RPBE-D3//r²SCAN+rVV10 predicts that CoCp2 adsorbed on α-cristobalite SiO2(101) with 2.4 OSiMe3 and 2.4 OH per nm² (coverage 0.61 per nm², intact) (remark: not checked against measurements; distant slab atoms move, so it may depend on the cell's size; one of several forms of this termination) has an adsorption energy (negative if bound) of -0.44 eV.